Simulation summary

clean (0001) face of Al$_{2}$O$_{3}$ in the alpha phase, F atom (bonded to B; one of 2 alike) of intact adsorbed BF3, coverage 0.73 per nm²
functional: r2SCAN+rVV10
remark: partly dissociated, with a bond stretched by over 18%
length of the F–B bond: 1.34 Å
perpendicular height above the outermost heavy atom of the adsorbate-free substrate: 2.1 Å

TiN(111), with a full layer of O in the places of the next N, and H on one O in three, F atom (bonded to B; accepting an H bond from O; one of 3 alike) of intact adsorbed BF3, coverage 1.08 per nm²
functional: r2SCAN+rVV10
remark: an idealized termination
length of the F–B bond: 1.39 Å
H···A contact length of the accepted hydrogen bond (D = O): 1.76 Å
perpendicular height above the outermost heavy atom of the adsorbate-free substrate: 2.0 Å